DFT results

Q: What does HSE06 ΔSCF on r²SCAN geometries give for a sulfur atom occupying an oxygen lattice site in monoclinic gallia (charge 0, on the O site with 3 Ga at 1.84 to 1.94 Å, atom: O with 3 Ga at 1.85 to 1.95 Å, 2.8 Å from the defect) (remark: such values missed their lab check)?
A: The core-level O 1s binding-energy shift (relative to the same site in the perfect crystal) is -0.18 eV and the core-level O 1s binding-energy shift (relative to the mean over O's sites in the perfect crystal) is -0.41 eV.

Q: What does r²SCAN+rVV10 give for the etch step (*CH2)SiF2(CH3) + HCl(g) → *CH3 + SiClF2(CH3)(g) (HCl breaking the last Si-C back bond) on α-cristobalite SiO2(101) with 4.9 single silanols per nm² (1.63 nm² cell) (remark: this method missed its lab check on barriers)?
A: The activation barrier (from the adsorbed state) is 1.76 eV, the transition-state energy (relative to the separated reactants) is 1.29 eV and the reverse barrier (from the adsorbed products) is 2.36 eV.

Task: estimate the BEEF-vdW on rescaled rev-vdW-DF2 geometries result for O incorporated interstitially just under the mixed Al–Sc termination of Al3Sc(111) (the most weakly bound atom of an adsorbed layer of 10.3 O atoms/nm² (9 per cell), with the others left on the surface, most stable site 2.15 to 4.3 Å deep) (remark: the same calculation in rev-vdW-DF2 missed its lab check on pure metals; the layer reconstructs the surface, and other reconstructions may be lower).
Answer: energy relative to O on the surface 1.39 eV

Task: estimate the HSE06 on r²SCAN geometries result for an O atom (bonded to 1 In, 1 Ga and 1 Zn at 1.81 to 2.06 Å) in amorphous InGaZnO4 of low density (4.75 g/cm³) (defect-free, quenched sample 6) (remark: such values missed their lab check; a learned potential made the glass).
Answer: quadrupole coupling C_Q of ¹⁷O 6.59 MHz

Task: estimate the ωB97M-V//ωB97X-D3(BJ) result for the gas-phase dissociation BHMeCl⁻ → BHCl⁻ + CH3 (remark: not checked against measurements; the ion is at best metastable).
Answer: dissociation energy at 0 K 3.54 eV

Q: What does r²SCAN ΔSCF on r²SCAN+rVV10 geometries give for a C atom (in C8H11O2Si; bonded to H and 2 C; one of 5 alike) of the adsorbed product of the step Si-H* + SiPh(OMe)3 → Si-SiPh(OMe)2* + MeOH on hydrogen-passivated Si(100)-2×1 surface with a single H on every dimer atom (coverage 0.85 per nm²) (remark: not checked against measurements; the product may have lower forms)?
A: The initial-state part of the C 1s shift (relative to C bonded to H and 2 C in gaseous SiPh(OMe)3, 1.39 and 1.40 Å from its heavy neighbours) is 0.40 eV.

Q: What does r2SCAN meta-GGA give for chlorine substituting for oxygen in amorphous indium gallium zinc oxide (In:Ga:Zn = 1:2:1) (at an O site originally bonded to Ga at 1.84 Å, Ga at 1.93 Å, In at 2.10 Å, Zn at 2.30 Å, Fermi level at the conduction band minimum, against ½Cl2 and ½O2) (remark: a learned potential made the glass; not checked against measurements; one site in one model; in a larger cell the conduction band may take its electrons; the ion has left its site, so it's more like an interstitial near a neutral vacancy; includes a lasting rearrangement of the glass)?
A: The formation energy (charge -1) is 3.33 eV.

Task: estimate the r²SCAN ΔSCF on r²SCAN+rVV10 geometries result for a surface O atom (bonded to 4 Mg, and to Al of the adsorbate; 0.4 Å above the adsorbate-free surface's top heavy atom) beside intact adsorbed AlCl3 on bare MgO(100) (coverage 0.71 per nm²) (remark: its lab check passed, but had no case like this).
Answer: core-level O 1s binding energy (from the vacuum level of the adsorbate-free surface, calibrated to one measured line) 535.24 eV, core-level O 1s binding-energy shift (relative to the substrate's own line) 1.37 eV, initial-state part of the O 1s shift (relative to the substrate's own line) 1.48 eV and final-state (screening) part of the O 1s shift (relative to the substrate's own line) -0.11 eV

Task: estimate the r²SCAN+rVV10 result for pseudomorphic iron on palladium (111) (2 monolayers) (remark: the slab's magnetism may be an artefact).
Answer: work function 4.37 eV, shortest distance from the first layer to substrate Pd 2.58 Å, Bader charge per atom of the first layer 0.31 e, magnitude of the top layer's Hirshfeld spin moment per atom 3.08 μB and top layer's d-band centre relative to the Fermi level -1.36 eV

Q: What does transition-state theory on r²SCAN+rVV10 give for the reaction [C6H4N3]* + Mo(CO)6 → [C6H4N3]Mo(CO)5* + CO at a full inhibitor layer of benzotriazole (bound by benzotriazole + NH2* → C6H4N3* + NH3; 3.4 per nm²) on a-Si3N4 with an areal density of 4.3 per nm² for NH2 and 4.3 per nm² for NH (1.16 nm² cell, gas at 10 Pa) (remark: not checked against measurements; its edge-sharing tetrahedra may be unusually reactive; one patch of a glass that a learned potential made; other bonds change too; the slab has a lower form; with estimated vibrations)?
A: The Arrhenius activation energy of the reaction from the adsorbed state (250 °C) is 1.70 eV, the log10 of the prefactor of the reaction from the adsorbed state in s⁻¹ (250 °C) is 12.2, the log10 of the rate constant of the reaction from the adsorbed state in s⁻¹ (250 °C) is -4.2, the log10 of the reverse rate constant in s⁻¹ (250 °C) is 7.9 and the log10 of the reaction probability per collision (250 °C) is -15.5.

Q: What does LAK on r²SCAN geometries give for a Ga atom (bonded to 4 O at 1.81 to 1.89 Å) (the higher in coupling of 2 such) in amorphous In-Ga-O with In:Ga = 1:5 (defect-free, quenched sample 2) (remark: such values missed their lab check; a learned potential made the glass)?
A: The quadrupole coupling C_Q of ⁷¹Ga is 18.6 MHz.

Task: estimate the r2SCAN meta-GGA result for H interstitial in 4:1:1 (In:Ga:Zn) amorphous In-Ga-Zn oxide (mean over sites) (remark: a learned potential made the glass; not checked against measurements; leaves out levels buried in the valence band, so may be too shallow; some of its traps are shallow in r2SCAN, and may ionise in a larger cell).
Answer: filled Kohn-Sham defect level relative to the conduction band minimum (charge -1, as a hydroxyl beside two trapped electrons) -0.17 eV

Q: What does RPBE//rev-vdW-DF2 give for Ti(CH3)2(ads) on Al3Ti(110) with Al termination (remark: the same calculation in rev-vdW-DF2 missed its lab check)?
A: The formation energy (against Ti(s), CH4(g) and H2(g)) is 1.22 eV.

Q: What does HSE06 hybrid DFT give for GaLi (No. 227) (r2SCAN structure)?
A: The product ρλ of resistivity and mean free path (constant mean free path) is 84.6 ×10⁻¹⁶ Ω m².

Task: estimate the ωB97M(2)//PBE0-D3(BJ) result for the gas-phase reaction VFCl3 → VCl3 + F.
Answer: bond dissociation enthalpy at 298 K 452.9 kJ/mol

Task: estimate the rev-vdW-DF2 result for the elementary step *SiCl3OC(CH3)(CHC(CH3)(O)) → *acac + *SiCl3 over Si-terminated RhSi(011) (MnP-type cell with b < a < c) (acac: acetylacetonate) (remark: this method missed its lab check; a lower, chelated state may have been missed).
Answer: activation barrier from the adsorbed reactant 1.62 eV